Calculations on the reaction O-H* + HfCl4 → O-HfCl3* + HCl at a full inhibitor layer of FC6H4NH2 (bound by FC6H4NH2 + OH* → C6H5NF* + H2O; 3.3 per nm²) on amorphous HfO2 surface bearing 6.7 OH groups per nm² (1.19 nm² of surface per supercell) with rev-vdW-DF2//r²SCAN+rVV10 (remark: not checked against measurements; one patch of a glass that a learned potential made) yield a reaction energy (from the separated reactants to the separated products) of -0.17 eV.

Calculations on the reaction O-H* + HfCl4 → O-HfCl3* + HCl at a full inhibitor layer of 3-hexyne (bound by hexyne + H* → C6H11*; 3.1 per nm²), less one molecule per cell, on TiN(111), with a full layer of O in the places of the next N, and H on one O in three (1.62 nm² cell) with rev-vdW-DF2//r²SCAN+rVV10 (remark: not checked against measurements) yield a reaction energy (from the separated reactants to the adsorbed products) of -0.48 eV and a reaction energy (from the separated reactants to the separated products) of -0.13 eV.